First-principles data

1. TiTaRhPt (I-4m2): r2SCAN meta-GGA titanium 3d density of states at the Fermi energy per eV per titanium atom 1.00, tantalum 5d density of states at the Fermi energy per eV per tantalum atom 0.67, rhodium 4d density of states at the Fermi energy per eV per rhodium atom 0.33, platinum 5d density of states at the Fermi energy per eV per platinum atom 0.22
2. Hf2IrAl3 (P63/mmc): r2SCAN meta-GGA imaginary part of the interband dielectric function at 3 eV 14, imaginary part of the interband dielectric function at 5 eV 7.9